Computed values

At the MACE-MPA-0 (machine-learned potential) level, ZrAu6Al [P4/mmm, tetragonal] shows a formation energy of -0.25 eV/atom.

According to PET-OMAD-S (machine-learned potential), In3AlP3As [R3m] has a formation energy of -0.27 eV/atom.

At the SG4 level, Cu2PtIn [I4/mmm, tetragonal] shows a formation energy of -0.19 eV/atom.

According to BEEF-vdW, SrPt2Au3 [P6/mmm, hexagonal] has a formation energy of -0.44 eV/atom.

According to HSE, Ta2TiSi2C5 [P3m1, trigonal] has a formation energy of -0.10 eV/atom.

According to DFT-LDA, W3MoC4 [Amm2, orthorhombic] has a formation energy of -0.23 eV/atom.

According to r²SCAN, Ta3Mo4 [R3m, rhombohedral] has a formation energy of -0.14 eV/atom.

According to GGA-PBEsol, TiNbSnC [P63mc, hexagonal] has a formation energy of -0.69 eV/atom.

At the revTPSS level, Lu2TaNbSe8 [P2, monoclinic] (remark: doubtful: it includes the strain energy of another functional's geometry) shows a formation energy of -1.10 eV/atom.

According to DFT-LDA, BiSbS2Te [Cm] has a formation energy of -0.30 eV/atom.

At the PET-OMat-S (machine-learned potential) level, Nb3Co2Ga3 [P-62m, hexagonal] shows a formation energy of -0.23 eV/atom.

According to GGA-PBEsol, Zr3ScAg4Ga4 [C2/m, monoclinic] has a formation energy of -0.40 eV/atom.

At the DFT-LDA level, KH4WNS4 [I-4, tetragonal] shows a formation energy of -0.69 eV/atom.

At the RPA@r2SCAN level, CsKO [R3m, rhombohedral] (remark: doubtful: it includes the strain energy of another functional's geometry) shows a formation energy of -1.12 eV/atom.

At the PET-OMAD-S (machine-learned potential) level, Ca2Cu2PAs [P-6m2, hexagonal] shows a formation energy of -0.86 eV/atom.

At the PET-MAD-S 1.6 (machine-learned potential) level, Sc2In3Ga3N8 [P3m1, trigonal] shows a formation energy of -0.72 eV/atom.